formula	space group	case	functional	result
orthorhombic SrSc₂O₄	Cmcm	-	r²SCANh	magnetization M 0.00 μ_B/atom
orthorhombic Y₂NbCo₂	Immm	neutral Y vacancy defect, yttrium chemical potential at its upper limit	r2SCAN meta-GGA	defect formation enthalpy ΔH_f 3.26 eV